Calculated properties

Compound & Case & Method & r(Zr-Cl) (center to ligand) [Å] & Internuclear separation R(Zr–I) [Å] & Cl–Zr–Cl angle [deg] & θ(Cl–Zr–I) [deg] \\
\hline
gaseous ZrCl2I⁺ & singlet, cation of: dichloroiodozirconium & ωB97X-D3(BJ) & 2.252 & 2.572 & 111 & 110 \\